Computed values

Task: estimate the PET-MAD-S 1.6+D3(BJ) (machine-learned potential) result for Sc4In2GaAlN8 in Cm.
Answer: polycrystalline shear wave velocity 4.783 km/s and Debye temperature (elastic) 713.5 K

Q: What does MACE-MPA-0 (machine-learned potential) give for In3Al3P2As4 in C222?
A: The polycrystalline shear wave velocity is 2.592 km/s and the Debye temperature (elastic) is 294.2 K.

Task: estimate the PBEsol result for MgCdZn2Te4 in Cm.
Answer: polycrystalline shear wave velocity 1.809 km/s and Debye temperature (elastic) 192.7 K

Task: estimate the Stillinger-Weber (force field) result for Cd6S3Te2Se in P31m.
Answer: polycrystalline shear wave velocity 2.324 km/s and Debye temperature (elastic) 253.0 K